Simulation summary

4H-silicon carbide (P6₃mc), B_{C}-Si_{C} associate, 4H polytype, charge 0, spin 1/2, on the quasi-cubic site of C and the quasi-cubic site of C, about C1 symmetry, nucleus: Si with 4 Si at 2.16 to 2.20 Å, part of the defect, 2.95 Å from the atom with the most spin
functional: DFT-HSE06
remark: the isotropic part lacks core polarization
eigenvalue of A(²⁹Si) closest to zero: -10.4 MHz
²⁹Si principal hyperfine coupling constant (intermediate in magnitude): -12.6 MHz
²⁹Si A-tensor eigenvalue of greatest magnitude: -103 MHz